Simulation summary

wurtzite GaN with Zn on 8.33% of the cation sites and Hf on 8.33% of the cation sites ((0001) film at +2% biaxial strain, one quasi-random Ga40Zn4Hf4N48 cell) was studied in r2SCAN+rVV10, where its mean Born effective charge of N (perpendicular to c) equals -2.70 e and its mean Born effective charge of N (along c) equals -2.88 e.